DFT results

| compound | symmetry | method | VB1–VB2 splitting [eV] |
|---|---|---|---|
| SrScNpO6 | P-31c | r2SCAN | 0.00 |
| K3Sr2SbO6 | C2/m | r2SCAN | 0.03 |
| rhombohedral C3H9In | - | r²SCAN+rVV10 | 0.00 |
| ZnP2N4 | R-3 | r2SCAN | 0.12 |
| FrNbS4 | C2/c | r²SCAN+rVV10 | 0.01 |
| Tl3I2Cl | C2/c | r²SCAN+rVV10 | 0.00 |
| C10H8CdN6Se2 | P2_1/c | r²SCAN+rVV10 | 0.04 |
| CeNF | R-3m | r2SCAN | 1.06 |
| BaNiTeO6 | P312 | r²SCAN+U | 0.09 |
| K4AsH | C2/c | r²SCAN+rVV10 | 0.00 |
| RbTlPdCl4 | Pmmm | r²SCAN+rVV10 | 0.15 |
| Rb3SrCa2Cl9 | P-3m1 | r²SCAN+rVV10 | 0.00 |
| Li2(NH3BH3)(BH4)2 | Pnma | r2SCAN | 0.00 |
| ZnGa2GeN4 | I-42m | r2SCAN | 0.00 |
| Na8As2S | C2/m | r2SCAN | 0.14 |
| Lu2TiO5 | Pnma | r2SCAN | 0.00 |
| NdBi(PO4)2 | I-4m2 | r2SCAN | 0.28 |
| Ho3ONSe2 | C2/m | r2SCAN | 0.00 |
| Zn3ScAlO6 | R3m | r2SCAN | 0.00 |
| Cs3Li2Br3Cl2 | I4/mmm | r²SCAN+rVV10 | 0.00 |
| C15H15AsMoO3Si | P-1 | r²SCAN+rVV10 | 0.00 |
| Rb4Zr3Te16 | C2/c | r²SCAN+rVV10 | 0.00 |
| LiZn(CO3)(OH) | Pmn2_1 | r2SCAN | 0.00 |
| Tl3PmAc2Se6 | C2/m | r²SCAN+rVV10 | 0.98 |
| BaAg2S2 | I4/mmm | r2SCAN | 0.15 |
| sodium hexafluoroindate | R-3 | r2SCAN | 0.00 |
| C3H7N9O | P21/c | r²SCAN+rVV10 | 0.00 |
| PZT 50/50 | Cc | r2SCAN | 0.01 |
| K4AgBr5 | I4 | r²SCAN+rVV10 | 0.02 |
| Mg2Al2Se3S2 | P-3m1 | r²SCAN+rVV10 | 0.00 |
| C11H15BO3 | P-1 | r²SCAN+rVV10 | 0.19 |
| wollastonite-1A (calcium metasilicate) | - | r2SCAN | 0.06 |